Crystal	Space group	System	Functional	Remark	Result
tetragonal Ag1 Mg1 Y2	#123	-	DFT-r2SCAN	-	DOS near EF (about ±0.2 eV) 0.916 states/eV per atom; average band velocity magnitude at EF 3.333 10⁵ m/s; Drude plasma energy ħω_p averaged over directions 3.674 eV; unscreened plasma energy in the basal plane 3.815 eV; Drude ħω_p (c-axis component) 3.375 eV; direction-averaged resistivity scaling figure of merit (ρ0λ) 14.58 10⁻¹⁶ Ω m²
Ge8SiC	Imm2	-1.2% biaxial strain in the (001) plane	GFN1-xTB (tight binding)	-	DOS near EF (about ±0.2 eV) 0.060 states/eV per atom; elastic strain energy 2.576 meV atom⁻¹; mean in-plane stress σ∥ (positive = tensile) -1.587 GPa
TiNb2V	F-43m	-	OFR2	-	DOS near EF (about ±0.2 eV) 1.913 states/eV per atom; average band velocity magnitude at EF 3.470 10⁵ m/s
Ti2NbMoN2	Imm2	on the lattice of Ti2VMoN2	TM	-	DOS near EF (about ±0.2 eV) 0.509 states/eV per atom
trigonal Al1 Co2 Ge2	#164	using the Co2AlSi2 cell parameters	rSCAN	-	DOS near EF (about ±0.2 eV) 0.300 states/eV per atom
ScZn5	F-43m	on the lattice of ScCu5	DFT-PBEsol	-	DOS near EF (about ±0.2 eV) 0.367 states/eV per atom
Sc3Pt2Ga	P4/mmm	-	vdW-DF-C09	-	DOS near EF (about ±0.2 eV) 0.534 states/eV per atom
tetragonal Nb1 W3	#131	-	vdW-DF3-opt2	-	DOS near EF (about ±0.2 eV) 0.671 states/eV per atom
tetragonal Au1 Pd2 Zn3	#123	biaxially strained by +0.5% in the (001) plane	revTPSS	-	DOS near EF (about ±0.2 eV) 0.309 states/eV per atom
rhombohedral Ca1 Cu1 Ga1 Sr1	#160	-	DFT-HSE06	-	DOS near EF (about ±0.2 eV) 0.642 states/eV per atom; average band velocity magnitude at EF 4.451 10⁵ m/s
tetragonal Ag1 Sn1 Zr2	#139	-	DFT-r2SCAN	-	DOS near EF (about ±0.2 eV) 0.762 states/eV per atom; average band velocity magnitude at EF 3.719 10⁵ m/s; Drude plasma energy ħω_p averaged over directions 3.882 eV; unscreened plasma energy in the basal plane 4.439 eV; Drude ħω_p (c-axis component) 2.410 eV; direction-averaged resistivity scaling figure of merit (ρ0λ) 13.42 10⁻¹⁶ Ω m²
Y2Co4AlGa3	Amm2	on the lattice of Y2Rh4AlGa3	optB86b-vdW	-	DOS near EF (about ±0.2 eV) 0.685 states/eV per atom
tetragonal Co2 Pd1 Pt5	#139	-	DFT-HSE06	-	DOS near EF (about ±0.2 eV) 0.481 states/eV per atom; near-EF spin polarization -14.35 %; largest local spin magnetic moment μ_spin 2.512 μB
hexagonal Ag1 Sn1 Ti6	#187	-	LDA+SOC	doubtful: the average over energy may be far from the value at the Fermi level itself, and can even change the other way	DOS near EF (about ±0.2 eV) 1.272 states/eV per atom
tetragonal Sn1 Te1 Zr1	#129	-	DFT (LDA)	-	DOS near EF (about ±0.2 eV) 0.260 states/eV per atom
tetragonal Ge3 Ru1 Sr1	#107	-	rev-vdW-DF2	-	DOS near EF (about ±0.2 eV) 0.560 states/eV per atom
W2GaC	R3m	-	DFT-PBEsol	-	DOS near EF (about ±0.2 eV) 0.614 states/eV per atom; average band velocity magnitude at EF 4.529 10⁵ m/s; Hill-averaged shear modulus GH 87.91 GPa; Young's modulus (Voigt–Reuss–Hill average) 231.9 GPa; elastic stiffness constant C11 295.1 GPa; elastic stiffness constant C12 108.5 GPa
tetragonal Cu1 Hf1 Zn1 Zr1	#99	-	DFT (LDA)	-	DOS near EF (about ±0.2 eV) 0.976 states/eV per atom; average band velocity magnitude at EF 2.346 10⁵ m/s
trigonal B1 Cu1 Ti1	#164	using the TiAuB cell parameters	DFT-r2SCAN	-	DOS near EF (about ±0.2 eV) 0.564 states/eV per atom; Drude plasma energy ħω_p averaged over directions 2.381 eV; unscreened plasma energy in the basal plane 2.433 eV; Drude ħω_p (c-axis component) 2.273 eV; direction-averaged resistivity scaling figure of merit (ρ0λ) 20.19 10⁻¹⁶ Ω m²; ρλ perpendicular to the c-axis 19.36 10⁻¹⁶ Ω m²
Cu	Fm-3m	-	MN12-L	-	DOS near EF (about ±0.2 eV) 0.284 states/eV per atom; average band velocity magnitude at EF 11.47 10⁵ m/s
orthorhombic Ba2 Ga1 Ni3	#25	-	BEEF-vdW	-	DOS near EF (about ±0.2 eV) 0.885 states/eV per atom
trigonal Co1 Cu1 In3	#156	-	DFT-HSE06	-	DOS near EF (about ±0.2 eV) 0.301 states/eV per atom
orthorhombic Mn1 Pt4 Ta2 V1	#65	-	AM05	-	DOS near EF (about ±0.2 eV) 0.698 states/eV per atom; near-EF spin polarization 5.16 %; largest local spin magnetic moment μ_spin 2.792 μB
tetragonal Au1 Nb4	#87	-	optB86b-vdW	-	DOS near EF (about ±0.2 eV) 0.979 states/eV per atom
tetragonal Ag1 Ir1 Ti2	#123	using the Sc2IrAg cell parameters	LDA+SOC	-	DOS near EF (about ±0.2 eV) 1.220 states/eV per atom; average band velocity magnitude at EF 2.262 10⁵ m/s
Ba2Zn	Amm2	on the lattice of Ba2Au	HISS	-	DOS near EF (about ±0.2 eV) 0.850 states/eV per atom; average band velocity magnitude at EF 2.692 10⁵ m/s
rhombohedral Ni1 Se1	#166	using the NiTe cell parameters	DFT-HSE06	-	DOS near EF (about ±0.2 eV) 0.593 states/eV per atom; average band velocity magnitude at EF 4.793 10⁵ m/s
tetragonal Mo5 V3	#123	-	DFT-HSE06	-	DOS near EF (about ±0.2 eV) 0.462 states/eV per atom
tetragonal Nb2 W1 Zr1	#123	-	MS-PBEl	-	DOS near EF (about ±0.2 eV) 1.273 states/eV per atom; average band velocity magnitude at EF 4.273 10⁵ m/s
cubic Al3 Fe5	#229	-	PBEsol+SOC	-	DOS near EF (about ±0.2 eV) 1.329 states/eV per atom; largest local spin magnetic moment μ_spin 2.402 μB; largest magnitude of the atomic orbital moment μL 0.057 μB
monoclinic Nb3 W5	#6	-	DFT-r2SCAN	-	DOS near EF (about ±0.2 eV) 0.752 states/eV per atom
tetragonal Ge3 Pb1	#115	using the SnGe3 cell parameters	DFT-HSE06	-	DOS near EF (about ±0.2 eV) 0.035 states/eV per atom